First-principles data

YRuGa3 (Pm-3m) was studied in r²SCAN, for the best-conducting or the mean polarisation (remark: above a zero of ε1 at 0.93 eV that is too damped to count), where its ħω_p of the lowest plasmon (most conductive polarisation or polarisation average) equals 16.03 eV.

Rb2S3 (Cmc21) was studied in GGA-PBEsol, where its heat of formation equals -0.82 eV atom⁻¹.